Computed values

[r2SCAN+rVV10] CoPt (101) [P4/mmm]/PbTe (111) [Fm-3m] interface (remark: this method failed a lab check: work of separation): work of separation W_sep = 1.29 J/m2
[r2SCAN+rVV10] I-42d SiO2(110) on R-3m NaLuS2(10-14), fit 2: work of separation W_sep = 1.40 J/m2, d_min (film–substrate) = 2.05 Å, dipole-induced potential shift at the interface = 3.88 eV
[r2SCAN+rVV10] Pm-3m TlBr(110) on Pm-3m BaSnO3(100), fit 3: work of separation W_sep = 0.600 J/m2, d_min (film–substrate) = 2.68 Å, dipole-induced potential shift at the interface = 0.202 eV
[r2SCAN+rVV10] Pt (111) coating on WO3 (010) (remark: this method failed a lab check: a work of adhesion's change between two substrates): work of separation W_sep = 0.610 J/m2, work of adhesion (capped at twice the metal surface energy) = 0.614 J/m2, contact angle = 135 deg
[r2SCAN+rVV10] Pnnm Pd2B(101) on Pm-3m CuAu3(111): work of separation W_sep = 2.62 J/m2, d_min (film–substrate) = 2.21 Å, contact potential = 0.0261 eV
[r2SCAN+rVV10] Ni (001) coating on tetragonal zirconia-structured HfO2 (101) (remark: this method failed a lab check: a work of adhesion's change between two substrates): work of separation W_sep = 1.66 J/m2, work of adhesion (capped at twice the metal surface energy) = 1.66 J/m2, contact angle = 115 deg
[r2SCAN+rVV10] ZrW2 (111) [Fd-3m]/Nb4AlC3 (0001) [P63/mmc] interface: work of separation W_sep = 5.94 J/m2, d_min (film–substrate) = 2.85 Å, contact potential = 0.425 eV
[r2SCAN+rVV10] ZrGe2 (010) [Cmcm]/Cu (111) [Fm-3m] interface, lattice match 3: work of separation W_sep = 2.82 J/m2, d_min (film–substrate) = 2.31 Å, contact potential = -0.533 eV
[r2SCAN+rVV10] LaS (100) [Fm-3m]/LaH2 (111) [Fm-3m] interface: work of separation W_sep = 0.868 J/m2, d_min (film–substrate) = 2.46 Å, contact potential = -0.532 eV
[r2SCAN+rVV10] CaZrO3 (010) [Pnma]/BaSnO3 (100) [Pm-3m] interface: work of separation W_sep = 2.83 J/m2, d_min (film–substrate) = 2.01 Å, dipole-induced potential shift at the interface = -0.345 eV
[r2SCAN+rVV10] YGe3 (010) [Cmcm]/BP (110) [F-43m] interface, lattice match 2 (remark: this method failed a lab check: work of separation): work of separation W_sep = 1.97 J/m2
[r2SCAN+rVV10] ZnF2 (100) [P42/mnm]/CdZnTe2 (112) [P-4m2] [zincblende (110)] interface: work of separation W_sep = 0.503 J/m2, d_min (film–substrate) = 2.09 Å, dipole-induced potential shift at the interface = 0.784 eV